DFT results

compound  space group  case  method  remark  result  lab value
lithium hydrosulfide  Ama2  -  r²SCAN  -  static k value 4.9  -
RbCsPtI6  F-43m  -  PBEsol  -  cell volume per atom 39.2 Å³ per atom  -
WMoO6  P21  -  PBEsol  -  formation enthalpy -2.12 eV per atom  -
Ag6MnO5  Cmcm  -  PBE+U  -  cell volume per atom 14.5 Å³ per atom  -
Al4CaMgO8  F-43m  -  MACE-MPA-0 (machine-learned potential)  -  speed of sound (longitudinal, polycrystalline) 8.573 km s⁻¹; polycrystalline shear wave velocity 4.298 km s⁻¹; elastic Debye temperature θD 657.4 K  -
Pb4SeSnTe4  R3m  -  rev-vdW-DF2  -  calculated energy band gap 0.54 eV  -
As2Au2S3Se2Te  Cm  cell parameters taken from Ag2As2S3TeSe2  PBE  -  mean nearest-neighbour distance 2.409 Å; average nearest-neighbor distance at the 5-coordinate Au site 2.791 Å  -
HfZrSi2O8  I-4m2  -3% biaxial strain in the (110) plane  PBEsol  -  hole conductivity effective mass (directional harmonic mean) 2.295 m₀; mean in-plane stress (negative in compression) -10.60 GPa  -
Ca5O6Zn  P-6m2  +3% (0001) biaxial strain  PBE+D3  -  conduction-band effective mass 0.46 m₀  -
Fe2Mn2Ni3Pd  Pmmm  uniaxial [010] strain of +0.75%  PBE  -  net magnetization 1.85 μB/atom  -
ordered Sn0.5Si0.5O2  P21  -  PBE  -  conduction-band effective mass 0.59 m₀  -
AlAuBr4  Cmmm  -  PET-OMAD-S+D3(BJ) (machine-learned potential)  -  cell volume per atom 25.5 Å³ per atom  -
B2Cs3O12V3  P-62m  -  r²SCAN  -  net magnetization 0.00 μB/atom  -
trititanium pentoxide  C2/m  +1% (100) biaxial strain, out-of-plane dimension fixed  r²SCAN  -  electronic density of states near the Fermi level (within about 0.4 eV) 0.403 states/eV per atom; energy difference ΔE with respect to the unstrained lattice 2.926 meV per atom; mean in-plane stress (negative in compression) 4.688 GPa  -
HfSnSi2O8  Immm  -  MACE-MPA-0 (machine-learned potential)  -  isotropic shear modulus μ (Hill approximation) 128.1 GPa; modulus of elasticity (Hill average) 323.2 GPa; νH 0.262; speed of sound (longitudinal, polycrystalline) 7.800 km s⁻¹; polycrystalline shear wave velocity 4.431 km s⁻¹; elastic Debye temperature θD 676.0 K  -
magnesium orthosilicate  I4/mmm  at a pressure of 2.5 GPa  GW (G0W0 from PBE)  -  calculated energy band gap 5.91 eV  Mg2SiO4 (forsterite, olivine, Pnma) at ambient pressure: band gap 8.8 eV (approximate)
CsAg2Cl3  Cmcm  -  PBEsol  -  formation enthalpy -0.98 eV per atom  -
CuGaCl4  Cmmm  at 8 GPa  PBEsol+D3  doubtful  hole conductivity effective mass (directional harmonic mean) 1.798 m₀  -
O6TiWYb  P4mm  -  PBEsol  doubtful: the gap is so narrow that the bands may be crossed or inverted; 4f levels left out  calculated energy band gap 0.10 eV  -
AuPt  P4/mmm  -  r2SCAN+rVV10  -  cell volume per atom 16.2 Å³ per atom  -
HfTiWN3  P3m1  -  PBE  -  electronic density of states near the Fermi level (within about 0.2 eV) 0.435 states/eV per atom  -
ordered Zr0.75Ti0.25O2  C222  -0.75% (100) biaxial strain  PBE  doubtful: it includes the strain energy of another functional's geometry  energy difference ΔE with respect to the unstrained lattice 2.443 meV per atom  -
ordered AlSb0.5As0.5  P-4m2  -  r²SCAN  -  polycrystalline shear wave velocity 3.080 km s⁻¹; elastic Debye temperature θD 343.4 K  -
lithium hexachloroniobate  R-3  uniaxial [0001] strain of -0.8%  vdW-DF  -  energy difference ΔE with respect to the unstrained lattice 0.159 meV per atom; σ (uniaxial, tension positive) -0.265 GPa  -